DFT results

CoRu5Al6 (Immm) by r²SCAN → plasma frequency ωp 4.40 eV, vF,rms 3.43 ×10⁵ m/s, product of electrical resistivity ρ and carrier mean free path λ 10.1 ×10⁻¹⁶ Ω m², lowest Drude plasma frequency 4.21 eV, maximum plasma frequency 4.69 eV, ρλ along the most favorable axis 9.52 ×10⁻¹⁶ Ω m²
Sc4As3Te (P63/mmc, hexagonal) by r²SCAN → plasma frequency ωp 2.58 eV, vF,rms 4.86 ×10⁵ m/s, product of electrical resistivity ρ and carrier mean free path λ 36.7 ×10⁻¹⁶ Ω m², lowest Drude plasma frequency 0.58 eV, maximum plasma frequency 3.13 eV, ρλ along the most favorable axis 25.2 ×10⁻¹⁶ Ω m²